DFT results

LDA run on HfCo2Sn (space group Fm-3m), on the lattice of TiCo2Sn finished: density of states within about 0.2 eV of the Fermi energy = 1.023 states/eV per atom, mean magnitude of the group velocity on the Fermi surface = 2.184 10⁵ m/s, spin polarisation near the Fermi level = -25.62 %, largest local magnetic moment (spin contribution) = 0.316 μB
r2SCAN run on trigonal In2MgS3 (space group P-3m1) finished: density of states within about 0.2 eV of the Fermi energy = 0.366 states/eV per atom, Voigt–Reuss–Hill shear modulus = 27.96 GPa, Young's modulus (Voigt–Reuss–Hill average) = 73.75 GPa, elastic tensor component C11 = 104.7 GPa, elastic tensor component C12 = 44.16 GPa, elastic tensor component C13 = 50.99 GPa
MS2 run on trigonal Ni3CoSiGe (space group P3m1) finished: density of states within about 0.2 eV of the Fermi energy = 0.569 states/eV per atom
LDA run on cubic AsS (space group Fm-3m) (remark: doubtful) finished: density of states within about 0.2 eV of the Fermi energy = 0.640 states/eV per atom